Within GGA-PBEsol, the (11-20) surface of ZnGePAs in R3m (3.9 Å film) is found to have an ionization energy of 5.47 eV.
A gallium substitutional on aluminum in B2 NiAl in Pm-3m, no. 221 (dopant: Ga, 6.25%) was studied in LDA, where its density of states within about 0.4 eV of the Fermi level equals 0.418 states/eV per atom.
Within LDA, B1 ZrN is found to have a density of states within about 0.2 eV of the Fermi level of 0.337 states/eV per atom and a mean Fermi velocity of 10.11 10⁵ m/s.
A nanosheet of Fe₂VSe₄ in C2/m, no. 12 (1 layer thick) was studied in LDA, where its net magnetic moment equals 0.82 μB/atom.
Within r2SCAN+D3(BJ), an indium substitutional on tantalum in TaMoS₃Se in P3m1, no. 156 (1/4 substitution) is found to have a lattice constant a of 3.317 Å, a lattice constant c of 12.43 Å, a mean distance from the doped site to its 6 nearest neighbours of 2.576 Å and a change in volume per atom of 2.413 %.
Within GGA-PBE, a sheet of WSeTe in P63mc (3 layers) (remark: doubtful) is found to have an electron affinity of 5.01 eV.
The (11-20) facet of ScAlN₂ in P3m1, no. 156 (5.0 Å thick film) was studied in LDA (remark: doubtful: it includes the strain energy of another functional's geometry), where its surface energy equals 1.95 J/m2.
MgHgS₂ in P4/mmm, no. 123 was studied in PET-OMAD-S (machine-learned potential), where its volume equals 19.0 Å³/atom.